DFT results

## Bi5SbSe6 (P3m1), Pb substituting for Bi (site 3 of 5), 1 in 15
PBE+D3(BJ) results
substitutional energy: -0.3 eV